Calculated properties

DFT-HSE06 predicts that polar orthorhombic (Pca21) Hf0.5Zr0.5O2 with Se on 6.25% of the anion sites (zero stress, single Hf16Zr16O60Se4 SQS, single domain, axis 1 ∥ long axis, axis 3 ∥ P (fluorite reference)) (remark: not checked against measurements) has a piezoelectric constant d33 of 0.2 pm/V, a piezoelectric constant d31 of -1.7 pm/V, a piezoelectric constant d32 of -6.9 pm/V, a piezoelectric constant d15 of -6.3 pm/V, a piezoelectric constant d24 of 9.7 pm/V and a piezoelectric constant d33,f of a clamped film (along c) of -2.94 pm/V.
RPBE//rev-vdW-DF2 gives the reaction HCl* → Cl* + H* on Al/Cu-terminated θ-CuAl2(101) (remark: not checked against measurements) a reaction energy (each species adsorbed separately) of -1.42 eV.
r²SCAN molecular dynamics predicts that one impact of a neutral 25 eV He atom on NH2/NH-terminated amorphous Si3N4 after structural rearrangement (perpendicular impact, aimed 1.12 Å laterally from a N atom lying 4.2 Å beneath the top and 0.41 Å from a Si atom 5.2 Å beneath the top, 0 K slab) (remark: the pseudopotentials make the closest collision's repulsion too low; one trajectory, not a mean; a learned potential made the glass) has a greatest depth of the He (below the host's highest atom, negative above it) of 4.57 Å, a closest approach of the projectile to any H atom of 0.99 Å, a closest approach of the projectile to any N atom of 1.24 Å, a closest approach of the projectile to any Si atom of 0.92 Å, a greatest recoil energy of any of the slab's Si atoms of 2.88 eV and a greatest recoil energy of any of the slab's N atoms of 1.47 eV.
G0W0@ωB97X-D3(BJ)//ωB97X-D3(BJ) predicts that gaseous RhCl(CO)3 (name: tricarbonylchlororhodium) (remark: not checked against measurements) has a binding energy of occupied level 13 (counted from the highest, with levels of like energy grouped) of 20.3 eV, a binding energy of occupied level 14 (counted from the highest, with levels of like energy grouped) of 23.4 eV and a binding energy of occupied level 15 (counted from the highest, with levels of like energy grouped) of 36.1 eV.
DFT (LDA) gives polar orthorhombic (Pca21) ZrO2 with Se on 1.56% of the anion sites (Zr32O63Se simulation cell under stress-free conditions, homogeneous 180° switching with the roles of the ferroelectric and spacer layers reversed) (remark: not checked against measurements) a switching barrier of 54.2 meV per formula unit, an energy of the reversed state relative to the start, with the dopants left in place of 27.7 meV per formula unit and a spontaneous polarization (half the charge switched along c) of 54.9 μC/cm².
DD-PBE0 on r²SCAN geometries predicts that Mo interstitial in a-TiSi2O6 (charge +1, Fermi level at the gap centre, ⟨lowest-energy site⟩ averaged over the simulation cells) (remark: not checked against measurements; a learned potential made the glass) has a solution energy (against a free Mo atom) of -3.87 eV.
rev-vdW-DF2 gives an ordered monolayer of the carboxylic acid C13H26O2 (R-COOH → RCOO* + ½ H2, R = dodecyl) on bare WC(0001), ending in W (grafting density 4.55 molecules/nm², 1 per simulation cell) (remark: this kind of calculation missed its lab check; such tilts were far too large; a carboxylate has bent over, and binds through its carbon too) a tilt of the tails from the surface normal of 37 degrees.
PBEsol on HSE06 geometries gives Co on Al's site in alpha-Al2O3 (R-3c) (charge -2, spin 1, about C3 symmetry, nucleus: Al with 6 O at 1.77 to 2.02 Å, 3.18 Å from the atom with the most spin, mean of 3 alike) (remark: the isotropic part lacks core polarization) an isotropic ²⁷Al hyperfine coupling a of -0.63 MHz and an axial ²⁷Al hyperfine coupling b (A∥ = a + 2b) of 0.60 MHz.
DFT-HSE06 gives N_O with added F near the a-Al2O3/a-InGaZnO4 interface (in the amorphous InGaZnO4, 6.5 Å away from interface 1) (remark: one site in one model; includes a wider rearrangement of the stack; an unsure charge correction; its depth differs with its charge; not checked against measurements) a passivation reaction energy (negative if exothermic) exchanging atoms with F2 molecules (Fermi level at mid-gap of amorphous InGaZnO4) of -3.15 eV and a passivation reaction energy (negative if exothermic) from HF, releasing 1/2 H2 (Fermi level at mid-gap of amorphous InGaZnO4) of -0.24 eV.
DD-r²SCAN predicts that substitutional Al on the Si site paired with an interstitial F atom in alpha-quartz SiO2 (net spin moment: 1 μB for charge +1, 0 μB for charge 0) (remark: the same atoms are lower as another defect; such values missed their lab check) has a relaxation energy (charge +1, from the geometry of charge 0) of 1.45 eV, a Huang Rhys factor (charge +1, from the geometry of charge 0) of 28, an effective phonon energy (charge +1, along the +1/0 configuration coordinate) of 44 meV, a relaxation energy (charge 0, from the geometry of charge +1) of 1.80 eV, a Huang Rhys factor (charge 0, from the geometry of charge +1) of 29 and an effective phonon energy (charge 0, along the +1/0 configuration coordinate) of 55 meV.
harmonic transition-state theory on RPBE//rev-vdW-DF2 predicts that SiI3N(CH3)2* dissociating to N(CH3)2* + SiI3* on Mo/Si-terminated tetragonal MoSi2 (110) has a log10 of the forward rate constant in s⁻¹ (200 °C) of -0.1, a log10 of the forward rate constant in s⁻¹ (300 °C) of 2.2, a log10 of the forward rate constant in s⁻¹ (400 °C) of 3.8, a log10 of the backward rate constant in s⁻¹ (300 °C, per site at unit coverages) of -1.6 and a log10 of the reaction probability per collision from the gas (300 °C) of -7.2.
DFT-r2SCAN predicts that a Ga atom (bonded to 4 O at 1.82 to 1.89 Å) in a-In–Ga–Zn–O with cation ratio In:Ga:Zn = 5:1:3 (pristine structure from quench run 6) (remark: such values missed their lab check; a learned potential made the glass) has a quadrupole coupling C_Q of ⁷¹Ga of 21.0 MHz and a field-gradient asymmetry η of 0.49.
PBEsol on r²SCAN geometries gives an extra Ni atom in hydrogenated amorphous silicon carbonitride (SiCN:H) with 21% H (charge +2, Fermi level at mid-gap, mean over cells' lowest sites) (remark: not checked against measurements; the glass is a bond-switching model; the guest binds to a flaw of the glass in some cells; the glass settled further in some cells) a solution energy (against bulk Ni) of 1.75 eV and a solution energy (against a free Ni atom) of -3.71 eV.
r²SCAN+rVV10//rev-vdW-DF2 predicts that the reaction RhCp(CO)2* → Rh(cyclo[CCHCHCHCH])(CO)2* + H* on Rh(100) (remark: the same calculation in rev-vdW-DF2 missed its lab check) has an energy of the transition state relative to the gas-phase reactant of -4.28 eV.
DFT-r2SCAN gives a Zn atom (neighbours O at 2.01, 2.06, 2.13 and 2.21 Å; H at 1.64 Å; nearest metal Ga at 2.86 Å; 1.64 Å from the defect) at an O vacancy with one H 2.9 Å away (charge -1; as H on metal; the missing O was bonded to 2 In, 1 Ga and 1 Zn; the metals nearest to the vacant site are Ga at 1.4 Å, In at 2.0 Å, In at 2.2 Å, Zn at 2.4 Å and Ga at 3.2 Å) in a-In–Ga–Zn–O with cation ratio In:Ga:Zn = 3:1:1 (remark: such values missed their lab check; a learned potential made the glass; the structure isn't a minimum in HSE06; it may ionize in a larger cell; metals trap two of the electrons, and in HSE06 such forms are almost never as stable as charge +1) a quadrupole coupling C_Q of ⁶⁷Zn of 27.4 MHz and a field-gradient asymmetry η of 0.66.
r²SCAN+rVV10 predicts that W in place of Hf at the 180° domain wall on (100) in polar orthorhombic (Pca21) HfO2 (with the tetragonal pattern reversed and the polar layers in register, charge +2, defect at (0, 0, 0) of the non-polar parent's cell, one defect per 51 Å² of wall, wall moving with oxygen crossing the cation plane) (remark: not checked against measurements) has a barrier for the same area of wall without the defect of 0.097 eV.
HISS gives an O dangling bond (backed by one Si) with added H near the interface of amorphous SiO2 on monolayer MoS2 (in the amorphous SiO2, 0.5 Å away from interface 1) (remark: one site in one model; includes a wider rearrangement of the stack; a lower structure may be missing; the same calculation in HSE06 missed its lab check) a binding energy (positive if bound) relative to a free H atom (charge 0 before and after) of 5.25 eV, a binding energy (positive if bound) relative to a free H atom (Fermi level at the VBM of monolayer MoS2) of 3.93 eV and a binding energy (positive if bound) relative to a free H atom (Fermi level at mid-gap of monolayer MoS2) of 5.00 eV.
r²SCAN+rVV10 gives a single Ag adatom on monolayer h-BN a distance to the nearest B atom (at the easiest hop's saddle) of 2.75 Å, a height above the clean surface's outermost atom (at the easiest hop's saddle) of 2.72 Å, a Bader charge (at the easiest hop's saddle) of 0.01 e and a magnitude of its Hirshfeld spin moment (at the easiest hop's saddle) of 0.85 μB.
DFT-r2SCAN predicts that an O atom (bonded to 1 Ga and 3 Zn at 1.82 to 2.11 Å) in amorphous ternary oxide containing gallium and zinc in a mole ratio of 1 to 1 (pristine structure from quench run 5) (remark: such values missed their lab check; a learned potential made the glass) has a quadrupole coupling C_Q of ¹⁷O of -2.58 MHz and a field-gradient asymmetry η of 0.69.
r²SCAN ΔSCF on r²SCAN+rVV10 geometries gives an N atom (in C6H14N; bonded to 2 C, and to In of the surface) of the adsorbed product of the step SiH3(NiPr2) → SiH3* + NiPr2* on clean InAs(110) surface (surface coverage 0.64 nm⁻²) (remark: not checked against measurements; the product may have lower forms) a core-level N 1s binding-energy shift (relative to N bonded to 2 C and Si in gaseous SiH3(NiPr2)) of -2.38 eV, an initial-state part of the N 1s shift (relative to N bonded to 2 C and Si in gaseous SiH3(NiPr2)) of -0.14 eV and a final-state (screening) part of the N 1s shift (relative to N bonded to 2 C and Si in gaseous SiH3(NiPr2)) of -2.24 eV.
DFT-r2SCAN predicts that Ru diffusion along the Σ3 (111)[1-10] symmetric tilt grain boundary in fcc Cu (remark: this method missed its lab check) has a segregation energy from its most stable site in bulk Cu (negative if bound) of 0.02 eV.
r²SCAN with half a core hole gives an O atom (neighbours Ga at 1.87 Å (which has 5 O), Ga at 1.95 Å (6 O), Ga at 1.98 Å (5 O), Ga at 2.34 Å (4 O); 3.74 Å from the defect) at an O vacancy (charge 0; the missing O was bonded to 3 Ga; nearest metals Ga at 1.5 Å, Ga at 1.6 Å, Ga at 2.2 Å, Ga at 3.1 Å and Zn at 3.5 Å) in amorphous ternary oxide containing gallium and zinc in a mole ratio of 5 to 1 (smeared by 1 eV, energy axis anchored to the peak position measured for ZnO) (remark: such values missed their lab check; a learned potential made the glass) an onset of the O K-edge absorption (where the cross-section reaches 0.25 Mb) of 532.81 eV, a centroid of the O K-edge absorption (over 528 to 548 eV) of 539.52 eV, a peak energy of the O K-edge absorption (1st of 4 peaks) of 535.0 eV, a peak energy of the O K-edge absorption (2nd of 4 peaks) of 539.4 eV, a peak energy of the O K-edge absorption (3rd of 4 peaks) of 542.1 eV and a peak energy of the O K-edge absorption (4th of 4 peaks) of 545.4 eV.
DFT-r2SCAN gives an O atom (bonded to 4 In; 2.60 Å from the defect) at an O vacancy holding two H (charge +2; as one H on metal and a hydroxyl; the missing O was bonded to 4 In; nearest metals In at 2.1 Å, In at 2.1 Å, In at 2.4 Å, In at 2.6 Å and In at 3.5 Å) in non-crystalline In2O3 (remark: such values missed their lab check; a learned potential made the glass) a quadrupole coupling C_Q of ¹⁷O of 2.23 MHz and a field-gradient asymmetry η of 0.44.
LC-ωPBE-D3(BJ)/SMD//B3LYP-D4 predicts that the aqueous cleavage of the Si-O bond of Si(OH)3-OSi(OH)3 (a cluster model of SiO2) by acid hydrolysis with H3O⁺ (6 further explicit waters, etchant at 1 mol/L, associative path) (remark: this method missed its lab check; the change with temperature is unreliable; a lower path may exist; probably too high, as the hydronium must stay beside the bond) has a log10 of the Eyring rate per bond in s⁻¹ (80 °C, 1 mol/L of etchant) of -0.4 and a log10 of the Eyring rate per bond in s⁻¹ (160 °C, 1 mol/L of etchant) of 0.1.
PBEsol at r²SCAN's lattice gives B on C's site next to a vacancy of C in 3C-SiC (F-43m) (3C polytype, charge +1, Cs symmetry) a mean distance from B to 3 Si neighbours (for the defect's B) of 1.903 Å.
ωB97M-V//ωB97X-D3(BJ) gives gaseous Zr(OMe)3(OSiMe3) (name: trimethoxo(trimethylsiloxo)zirconium) (remark: not checked against measurements; the ion is at best metastable) an adiabatic electron affinity of -0.38 eV and an anion vertical detachment energy of 0.96 eV.
r²SCAN+rVV10 gives layered hexagonal (held flat) GaN with Mg on 12.5% of the cation sites and Ge on 12.5% of the cation sites (stress-free, one quasi-random Ga36Mg6Ge6N48 cell) an effective coordination number of N of 3.7 and a mean bond length of N of 1.958 Å.
DFT-HSE06 predicts that near-interfacial O_i defect in an a-Al2O3/a-InGaZn4O7 stack (within amorphous Al2O3, 0.1 Å off interface 1, attached to 2 O in charge state q = +2, to 2 Al and 3 Zn in charge state q = -2) (remark: one site in one model; its depth differs with its charge) has a net spin moment (charge state +2) of 0.00 μB, a length of the O atom's shortest bond, to O (charge state +2) of 1.414 Å and an intrinsic atomic orbital (IAO) charge of the O atom (charge state +2) of -0.02 e.
rev-vdW-DF2 gives an ordered monolayer of the sulfonic acid C12H26O3S (R-SO3H → RSO3* + ½ H2, R = dodecyl) on pristine (111) facet of Al (grafting density 4.15 molecules/nm², 2 per simulation cell) (remark: this kind of calculation missed its lab check) a monolayer thickness (from the uncoated surface's top atom to the molecules', not counting H) of 14.6 Å.
DD-RSH-CAM gives an interstitial Ag atom in MgAl2O4 spinel (remark: a lower state may be missing; this method missed its lab check on levels) a zero phonon line (electron capture at charge +2) of 6.64 eV, a relaxation energy (electron capture at charge +2) of 1.41 eV, a mean phonon energy (electron capture at charge +2) of 86 meV, a lower bound on the Huang Rhys factor (electron capture at charge +2) of 16.5, a classical barrier to nonradiative capture (electron capture at charge +2) of 4.85 eV and an emission peak if radiative (electron capture at charge +2) of 5.23 eV.
DD-PBE0 on HSE06 geometries predicts that Sc on Hf's site next to a vacancy of O in HfZrO4 (Pc) (polar orthorhombic phase, Hf and Zr in alternate (001) planes, charge +2, spin 1/2, on the O site with 2 Hf and 1 Zr at a mean 2.11 Å, about C1 symmetry, nucleus: Sc with 6 O at 2.05 to 2.24 Å, part of the defect, 2.24 Å from the atom with the most spin) (remark: not checked against measurements; the sign means little, as η is near 1) has a quadrupole coupling eQVzz/h of ⁴⁵Sc of -31.8 MHz.
r²SCAN on r²SCAN+rVV10 geometries gives a C atom (bonded to H and 2 C, and to Cu of the surface) of intact adsorbed hexafluoroacetylacetone (enol) on clean Cu2O(111) surface (surface coverage 0.81 nm⁻²) (remark: another termination may be more stable; the surface is metastable, as it has a lower form; includes a rearrangement of the slab; at best metastable, as a reacted form is lower) a Bader charge of C (ground state) of -0.17 e, a Bader charge of C (with the core hole, counting its charge) of -1.13 e and an adsorbate's gain of Bader electrons with the core hole (which overstates the charge transfer) of 0.40.